Simulation summary

Compound & Space group & Case & Method & Remark & Bulk modulus B0 [GPa] \\
\hline
IrCoCu₂Al₆ & P3̄m1 & P3̄m1 ordering, 33% unlike pairs & MACE-MPA-0 (machine-learned potential) & - & 135 \\
RbMgCuTe₂ & I4̄m2 & - & PET-MAD-S 1.6 (machine-learned potential) & - & 25 \\
Cu2Sb2O2SSe & P4mm & - & MACE-MPA-0+D3(BJ) (machine-learned potential) & - & 94 \\
Ni₈Al & I4/mmm & - & PET-OMat-S (machine-learned potential) & - & 196 \\
InAl₅SbAs₅ & Pmm2 & - & r2SCAN & - & 69 \\
Ti₅Ir₆Al & Immm & - & r2SCAN & - & 246 \\
In2SnSe & Amm2 & - & MACE-MPA-0 (machine-learned potential) & - & 29 \\
Re₃Ir & Pm3̄m & - & r2SCAN & - & 401 \\
YGaO₃ & R3c & - & MACE-MPA-0 (machine-learned potential) & - & 122 \\
Bi₄P₃Se & Pm & - & HSE06 & doubtful: it relaxed to a cell whose proportions differ from the given one's by over 8% & 44 \\
Hf₂Sn₃S₄Se₆ & P3m1 & - & PET-OMat-S+D3(BJ) (machine-learned potential) & - & 36 \\
Mg₃SnSeTe₃ & R3m & - & MACE-MPA-0 (machine-learned potential) & - & 42 \\